CCSD(T)//ωB97X-D3(BJ) predicts that the gas-phase dissociative electron attachment e⁻ + SbH2F → SbHF⁻ + H (remark: not checked against measurements) has a thermodynamic energy threshold E_thr at 0 K of 1.35 eV.
r2SCAN-D4//ωB97X-D3(BJ) gives the dissociative attachment process e + YCl3(NH3) → Cl + YCl2(NH3)⁻ in the gas phase (remark: not checked against measurements) a thermodynamic energy threshold E_thr at 0 K of 4.91 eV.
PBE0-D3(BJ)//ωB97X-D3(BJ) predicts that electron-attachment-induced dissociation of gaseous BF into B⁻ and a neutral fluorine atom (remark: not checked against measurements) has a thermodynamic energy threshold E_thr at 0 K of 7.21 eV.
ωB97M-V//ωB97X-D3(BJ) predicts that the gas-phase dissociative electron attachment e⁻ + Y(SH)3 → Y(SH)2⁻ + SH (remark: not checked against measurements) has a thermodynamic energy threshold E_thr at 0 K of 2.60 eV.
r2SCAN-D4//ωB97X-D3(BJ) predicts that the fragmentation of gaseous Sn(OAc) into Sn⁻ and OAc upon electron attachment (remark: not checked against measurements) has a thermodynamic energy threshold E_thr at 0 K of 2.48 eV.
r2SCAN-D4//ωB97X-D3(BJ) gives the gas-phase dissociative ionization e⁻ + 1-C4H8 → CH3CH2CHCH + H⁺ + 2 e⁻ (parent molecule: 1-butene) a thermodynamic energy threshold E_thr at 0 K of 18.10 eV.
PBE0-D3(BJ)//ωB97X-D3(BJ) gives the gas-phase ion-pair formation e⁻ + Rh(Me-amd)(C2H4)2 → Rh(C2H4)2⁺ + Me-amd⁻ + e⁻ (Me-amd: N,N'-dimethylacetamidinato) (remark: not checked against measurements; a ground state's spin is unsure) a thermodynamic energy threshold E_thr at 0 K of 8.44 eV.
PBE0-D3(BJ)//ωB97X-D3(BJ) gives the gas-phase dissociative electron attachment e⁻ + ScCp3 → ScCp2⁻ + Cp (remark: not checked against measurements; a ground state's spin is unsure) a thermodynamic energy threshold E_thr at 0 K of 2.82 eV.
PBE0-D3(BJ)//ωB97X-D3(BJ) predicts that the gas-phase dissociative ionization e⁻ + n-C3F7 → C2F5 + CF2⁺ + 2 e⁻ (parent molecule: heptafluoropropyl radical) (remark: not checked against measurements) has a thermodynamic energy threshold E_thr at 0 K of 13.55 eV.
PBE0-D3(BJ)//ωB97X-D3(BJ) gives the dissociation of an isolated SiOCl molecule into SiO and Cl⁻ upon capture of a free electron (remark: not checked against measurements) a thermodynamic energy threshold E_thr at 0 K of -1.45 eV.
ωB97M-V//ωB97X-D3(BJ) predicts that the gas-phase ion-pair formation e⁻ + BCl3(OMe2) → BCl2(OMe2)⁺ + Cl⁻ + e⁻ (remark: not checked against measurements) has a thermodynamic energy threshold E_thr at 0 K of 6.54 eV.
PBE0-D3(BJ)//ωB97X-D3(BJ) predicts that the formation of the AlBr⁺/O⁻ ion pair in electron collisions with free AlOBr molecules (remark: not checked against measurements) has a thermodynamic energy threshold E_thr at 0 K of 11.75 eV.